Simulation summary

PBE gives Hf2Au3In3 in Amm2 a V/N of 20.5 Å^3/atom.